BiTlSeTe (space group P-6m2, no. 187); BEEF-vdW; directional harmonic mean hole mass ⟨1/mh*⟩⁻¹: 0.264 m_e; G_Hill: 14.78 GPa; E_Hill: 37.98 GPa; elastic stiffness c11: 50.11 GPa; elastic stiffness c12: 21.00 GPa
Cu2ZnCdGa2S6 (space group P1, no. 1); LDA; directional harmonic mean hole mass ⟨1/mh*⟩⁻¹: 0.366 m_e
Mg2Cd2SSe3 (space group P3m1, no. 156); LDA; directional harmonic mean hole mass ⟨1/mh*⟩⁻¹: 0.363 m_e
SrAl2ZrO6 (space group R32, no. 155); r2SCAN+rVV10 (remark: doubtful); directional harmonic mean hole mass ⟨1/mh*⟩⁻¹: 1.903 m_e
Mg4SnSe5 (space group R-3m, no. 166); PBEsol; directional harmonic mean hole mass ⟨1/mh*⟩⁻¹: 0.608 m_e
Cu2InAlS2Se2 (space group P1, no. 1), under an applied pressure of 6 GPa; PBEsol+D3(BJ); directional harmonic mean hole mass ⟨1/mh*⟩⁻¹: 0.419 m_e
Pb3CdTe4 (space group R-3m, no. 166); PBEsol (remark: doubtful: the gap is so narrow that the bands may be inverted); directional harmonic mean hole mass ⟨1/mh*⟩⁻¹: 0.232 m_e
hexagonal diamond Si (space group P6_3/mmc, no. 194), shear strain of +0.75% between the [0001] and [1-100] directions; GFN1-xTB (tight binding); directional harmonic mean hole mass ⟨1/mh*⟩⁻¹: 0.379 m_e; E_strained − E_unstrained: 0.134 meV/atom; σ_shear: 0.260 GPa [expt.: unstrained Si (phase not stated): hole mass = 0.56 m_e (4.2 K)]
BaSc2Se4O12 (space group P-1, no. 2); mBEEF; directional harmonic mean hole mass ⟨1/mh*⟩⁻¹: 1.897 m_e
C4H8N2O4 (space group C2/m, no. 12), shear strain of +3.6% between the [100] and [010] directions; rVV10 (remark: doubtful); directional harmonic mean hole mass ⟨1/mh*⟩⁻¹: 5.429 m_e
scheelite LuNbO4; SCAN; directional harmonic mean hole mass ⟨1/mh*⟩⁻¹: 2.075 m_e
Ga5Al2Sb7 (space group I-4m2); LAK; directional harmonic mean hole mass ⟨1/mh*⟩⁻¹: 0.122 m_e
SrSi4O9 (space group P-6c2); LAK; directional harmonic mean hole mass ⟨1/mh*⟩⁻¹: 2.010 m_e
K2SrCd2Te4 (space group C2/m, no. 12), biaxially strained by -0.8% in the (010) plane; r2SCAN (remark: doubtful); directional harmonic mean hole mass ⟨1/mh*⟩⁻¹: 0.673 m_e
ZnGaAlS4 (space group I-4, no. 82), under an applied pressure of 2 GPa; r2SCAN; directional harmonic mean hole mass ⟨1/mh*⟩⁻¹: 0.538 m_e
Li2HgGeS3Se (space group Cm, no. 8); r2SCAN (remark: doubtful); directional harmonic mean hole mass ⟨1/mh*⟩⁻¹: 1.407 m_e